First-principles data

## B1 PbSe, C on the Se site
r²SCAN+rVV10 results
Bader charge of the C atom in charge state -2: -1.38 e

## clean GaAs(110) with its in-plane lattice constants changed by +3.0%, neutral C atom on As's site, periodic surface cell, 1.44 nm²
r²SCAN+rVV10 results
q(C) from Bader partitioning, first atomic layer: -1.19 e
Bader charge of the C atom in the second atomic layer: -1.42 e
net Bader charge on the C atom in the third atomic layer: -1.40 e
net Bader charge on the C atom, fourth atomic layer: -1.40 e
Bader charge of the C atom in the sixth atomic layer: -1.40 e

## bare InP(110) surface, neutral C atom on P's site, periodic surface cell, 1.47 nm²
r²SCAN+rVV10 results
q(C) from Bader partitioning, first atomic layer: -1.13 e
Bader charge of the C atom in the second atomic layer: -1.35 e
net Bader charge on the C atom in the third atomic layer: -1.36 e
net Bader charge on the C atom, fourth atomic layer: -1.36 e
Bader charge of the C atom in the sixth atomic layer: -1.36 e